{"formula": "tetragonal Ba2BiTaO6", "sg": "I4/m", "case": "uniaxial strain ∥ [001]: +2.4%", "xc": "DFT (LDA)", "energy relative to the unstrained cell [meV/atom]": 6.202, "uniaxial stress, positive in tension [GPa]": 5.351}
{"formula": "HfWTi2O8", "sg": "P-4m2", "case": "+2% biaxial strain in the (110) plane", "xc": "CHGNet 0.3.0 (machine-learned potential)", "energy relative to the unstrained cell [meV/atom]": 3.513, "mean in-plane stress, positive in tension [GPa]": 2.185}
{"formula": "cinnabar-type cadmium(II) telluride", "sg": "P3_121", "case": "(0001) plane strained biaxially by -1.5%", "xc": "PBE+D3(BJ)", "energy relative to the unstrained cell [meV/atom]": 1.974, "mean in-plane stress, positive in tension [GPa]": -0.701}
{"formula": "monoclinic BaPI", "sg": "Cc", "case": "under biaxial strain of +2.4% in the (010) plane, other dimensions fixed", "xc": "PW91", "energy relative to the unstrained cell [meV/atom]": 8.590, "mean in-plane stress, positive in tension [GPa]": 1.436}
{"formula": "orthorhombic SrHg2Si2", "sg": "Imm2", "case": "(001) plane strained biaxially by -1.2%", "xc": "SevenNet-l3i5 (machine-learned potential)", "energy relative to the unstrained cell [meV/atom]": 1.472, "mean in-plane stress, positive in tension [GPa]": -0.861}
{"formula": "orthorhombic NiGe", "sg": "Pnma", "case": "+1.6% uniaxial strain along [100], other dimensions held", "xc": "PET-MAD-S 1.6 (machine-learned potential)", "energy relative to the unstrained cell [meV/atom]": 2.132, "uniaxial stress, positive in tension [GPa]": 3.158}
{"formula": "zinc-blende boron monophosphide", "case": "(111) plane strained biaxially by -3%", "xc": "PET-OMAD-S (machine-learned potential)", "energy relative to the unstrained cell [meV/atom]": 27.86, "mean in-plane stress, positive in tension [GPa]": -13.51}
{"formula": "rock-salt tin monotelluride", "case": "uniaxial strain ∥ [110]: +0.8%", "xc": "DFT (LDA)", "energy relative to the unstrained cell [meV/atom]": 0.334, "uniaxial stress, positive in tension [GPa]": 0.389}
{"formula": "monoclinic BaPbN2C2S2Cl2", "sg": "Pm", "case": "uniaxial strain ∥ [010]: -2.4%", "xc": "DFT-PBEsol", "energy relative to the unstrained cell [meV/atom]": 1.033, "uniaxial stress, positive in tension [GPa]": -0.615}
{"formula": "monoclinic CdHgZn2S4", "sg": "Cm", "case": "(010) plane strained biaxially by -2.4%", "xc": "PET-OMat-S+D3(BJ) (machine-learned potential)", "energy relative to the unstrained cell [meV/atom]": 7.921, "mean in-plane stress, positive in tension [GPa]": -2.234}
{"formula": "Cs2CuInBr6", "sg": "I4/mmm", "case": "+1.5% biaxial strain in the (110) plane, other dimensions held", "xc": "PET-OMat-S (machine-learned potential)", "energy relative to the unstrained cell [meV/atom]": 1.410, "mean in-plane stress, positive in tension [GPa]": 0.407}
{"formula": "rhombohedral GaAlPSb", "sg": "R3m", "case": "(0001) plane strained biaxially by +2%", "xc": "MACE-MPA-0 (machine-learned potential)", "energy relative to the unstrained cell [meV/atom]": 7.817, "mean in-plane stress, positive in tension [GPa]": 2.474}
{"formula": "cubic MgTlH3", "sg": "Pm-3m", "case": "(110) plane strained biaxially by +3%", "xc": "DFT-PBE", "energy relative to the unstrained cell [meV/atom]": 5.932, "mean in-plane stress, positive in tension [GPa]": 2.463}
{"formula": "CdMn2ZnTe4", "sg": "Cm", "case": "-2% biaxial strain in the (001) plane", "xc": "MACE-MPA-0 (machine-learned potential)", "energy relative to the unstrained cell [meV/atom]": 3.890, "mean in-plane stress, positive in tension [GPa]": -0.945}
{"formula": "trigonal lithium hexafluoromanganate(IV) (Li2MnF6)", "sg": "P-3m1", "case": "(0001) plane strained biaxially by +2%", "xc": "MACE-MPA-0 (machine-learned potential)", "energy relative to the unstrained cell [meV/atom]": 2.811, "mean in-plane stress, positive in tension [GPa]": 2.004}
{"formula": "cubic lanthanum aluminum oxide", "case": "-3% [001] uniaxial strain, lateral dimensions fixed", "xc": "PBE+D3", "energy relative to the unstrained cell [meV/atom]": 11.74, "uniaxial stress, positive in tension [GPa]": -12.07}